The reaction [C6H5O3P]H* + Hf(NMe2)4 → [C6H5O3P]Hf(NMe2)3* + HNMe2 (Hf(NMe2)4 = tetrakis(dimethylamido)hafnium) at a full inhibitor layer of phenylphosphonic acid (bound by PhPO3H2 + OH* → PC6H5O3* + H* + H2O; 3.3 per nm²) on amorphous HfO2 surface bearing 6.7 OH groups per nm² (surface cell area 1.19 nm²) was studied in HSE06-D3(BJ)//r2SCAN+rVV10 (remark: not checked against measurements; one patch of a glass that a learned potential made; the top may be a constrained point on the way into the layer), where its ΔE‡ relative to the separated reactants equals 0.10 eV.